Simulation summary

Y2Cu3InGa4 [P-4m2] by HSE => density of states within about 0.4 eV of the Fermi energy 0.301 states/eV per atom
alpha-CV₂ by TASK => density of states within about 0.4 eV of the Fermi energy 0.538 states/eV per atom
ScMo₂Al₂In₂ [Imm2] by SCAN => density of states within about 0.4 eV of the Fermi energy 0.493 states/eV per atom
Co₂AlSi₂ [P3̄m1], point defect Re_Co, 1/12 substitution by DFT-LDA => density of states within about 0.4 eV of the Fermi energy 0.402 states/eV per atom
Hf₆MnSn₂ [P6̄2m], neutral point defect V_Hf (13-fold site), periodic cell with 27 atoms by rVV10 (remark: doubtful: the average over energy may be far from the value at the Fermi level itself, and can even change the other way) => density of states within about 0.4 eV of the Fermi energy 0.892 states/eV per atom
MgLaPdSi2 [I-4m2], neutral Mg-on-Pd antisite, 25-atom cell by BEEF-vdW => density of states within about 0.4 eV of the Fermi energy 0.309 states/eV per atom
YPd5Sn [P4/mmm], Sc substituting for Y, 12.5% Sc by rMS-RPBEl => density of states within about 0.4 eV of the Fermi energy 0.235 states/eV per atom
NiAs-type aluminum phosphide, point defect Pd_Al, 1/24 substitution by HSE => density of states within about 0.4 eV of the Fermi energy 0.098 states/eV per atom
TiBr₂I [Ama2] by rVV10 => density of states within about 0.4 eV of the Fermi energy 1.031 states/eV per atom, largest local magnetic moment (spin contribution) 0.143 Bohr magnetons
La₆BiSe₅ [C2/m] by HSE => density of states within about 0.4 eV of the Fermi energy 0.449 states/eV per atom
Zr₅Ti₃Co₂Ag₆ [I4mm] by r2SCAN+rVV10 => density of states within about 0.4 eV of the Fermi energy 0.898 states/eV per atom, spin polarization P close to the Fermi level 19.43 %, largest local magnetic moment (spin contribution) 1.431 Bohr magnetons
Zr₄CN₃ [P1̄], neutral point defect C_N (site 3 of 3), periodic cell with 32 atoms by BEEF-vdW => density of states within about 0.4 eV of the Fermi energy 0.284 states/eV per atom
Y₄InGa₃Al₈ [I4/mmm] by GGA-PBEsol => density of states within about 0.4 eV of the Fermi energy 0.341 states/eV per atom, GH 56.78 GPa, VRH Young's modulus 136.6 GPa, ω_max(Γ) of the simulation cell 287.9 cm^-1, alloy formation enthalpy from the P4/mmm parent compounds YGaAl₂ and YInAl₂ 2.988 meV atom⁻¹, polycrystalline Poisson's ratio ν (Hill average) 0.203
NiAs-type cobalt monoantimonide, point defect Bi_Sb, 1/16 substitution by DFT-LDA => density of states within about 0.4 eV of the Fermi energy 0.751 states/eV per atom
HfZrSe2Te2 [P-3m1], neutral Hf-on-Zr antisite, 48-atom cell by HSE06+D3(BJ) => density of states within about 0.4 eV of the Fermi energy 0.084 states/eV per atom
PuNiGa [P31m] by GGA-PBEsol (remark: not the ground state) => density of states within about 0.4 eV of the Fermi energy 2.189 states/eV per atom, spin polarization P close to the Fermi level 73.57 %, largest local magnetic moment (spin contribution) 4.587 Bohr magnetons